At the r2SCAN shifted to the HSE06 gap level, triclinic Ag2Cd3(P2O7)2 (No. 2) shows a zero-frequency electronic refractive index of 1.75, a high-frequency relative permittivity of 3.07, an optical constant n at 589 nm of 1.77, a static electronic birefringence of 0.020, a Δn(589 nm) of 0.022 and an Abbe number (ν_d) of 55.
At the r2SCAN shifted to the HSE06 gap + SOC level, TlBi3O4I2 (Amm2) shows a zero-frequency electronic refractive index of 2.57, a high-frequency relative permittivity of 6.61, an optical constant n at 589 nm of 2.96, a static electronic birefringence of 0.200, a Δn(589 nm) of 0.418 and an energy at which direct absorption first reaches 1 per micrometre of 2.13 eV.
At the r2SCAN shifted to the HSE06 gap level, monoclinic RbUBS4 (No. 11) shows a zero-frequency electronic refractive index of 2.30, a high-frequency relative permittivity of 5.27, an optical constant n at 589 nm of 2.52, a static electronic birefringence of 0.196, a Δn(589 nm) of 0.334 and an energy at which direct absorption first reaches 1 per micrometre of 2.15 eV.
At the r2SCAN shifted to the HSE06 gap level, monoclinic BaSrAm2O6 (No. 11) shows a zero-frequency electronic refractive index of 2.29, a high-frequency relative permittivity of 5.26, an optical constant n at 589 nm of 2.54, a static electronic birefringence of 0.381, a Δn(589 nm) of 0.676 and an energy at which direct absorption first reaches 1 per micrometre of 2.79 eV.
At the r2SCAN shifted to the HSE06 gap level, rhombohedral Li2CeTeO6 (No. 148) shows a zero-frequency electronic refractive index of 1.98, a high-frequency relative permittivity of 3.93, an optical constant n at 589 nm of 2.05, a static electronic birefringence of 0.108, a Δn(589 nm) of 0.126 and an Abbe number (ν_d) of 20.
According to r2SCAN shifted to the HSE06 gap, orthorhombic NaEuAsS4 (No. 40) has a zero-frequency electronic refractive index of 2.49, a high-frequency relative permittivity of 6.19, an optical constant n at 589 nm of 1.65, a static electronic birefringence of 0.082, a Δn(589 nm) of 0.188 and an energy at which direct absorption first reaches 1 per micrometre of 1.48 eV.
At the r2SCAN+U shifted to the HSE06 gap level, rhombohedral NiSc2SnO6 (No. 146) shows a zero-frequency electronic refractive index of 2.01, a high-frequency relative permittivity of 4.04, an optical constant n at 589 nm of 2.05, a static electronic birefringence of 0.042, a Δn(589 nm) of 0.044 and an Abbe number (ν_d) of 35.
At the r2SCAN+rVV10 shifted to the HSE06 gap level, rhombohedral Na2TlTbCl6 (No. 146) shows a zero-frequency electronic refractive index of 1.75, a high-frequency relative permittivity of 3.07, an optical constant n at 589 nm of 1.79, a static electronic birefringence of 0.014, a Δn(589 nm) of 0.014 and an Abbe number (ν_d) of 32.